## a-SiOₓ with x = 1.5 and one extra Mo atom, charge state q = 0, lowest-energy site per supercell, averaged over supercells
DFT-r2SCAN results
remark: not checked against measurements; the glass is a bond-switching model
dissolution energy relative to bulk Mo: 2.99 eV
E$_{sol}$ (ref. free Mo atom): -2.63 eV